DFT results

With r2SCAN ΔSCF on r2SCAN+rVV10 geometries, we obtain for a C atom (in C5H5Mg; bonded to H, 2 C and Mg; one of 5 alike) of the adsorbed product of the step O-H* + MgCp2 → O-Mg(C5H5)* + CpH on HfO2(-111) (monoclinic, hydroxylated, 2.3 terminal OH + 2.3 bridging OH + 2.3 H2O per nm²) (0.76 nm⁻² coverage) (remark: not checked against measurements; the product may have lower forms) a C 1s binding energy shift relative to C bonded to H, 2 C and Mg in gas-phase MgCp2 of -1.12 eV, a ΔEIS(C 1s) vs. C bonded to H, 2 C and Mg in gaseous MgCp2 of -0.15 eV and a final-state relaxation contribution to the C 1s core-level binding-energy shift vs. gaseous MgCp2 (C bonded to H, 2 C and Mg) of -0.97 eV. With RPBE//r2SCAN+rVV10, we obtain for the etch step (*Sb)2(*SbCl)GaCl → the surface without it + GaCl(g) (GaCl leaving; once the site has reacted with 1 Cl2) on clean (110) surface of GaSb (cell area 1.58 nm²) (remark: not checked against measurements; it's only for a move to another site) a reaction energy excluding product desorption of 0.46 eV.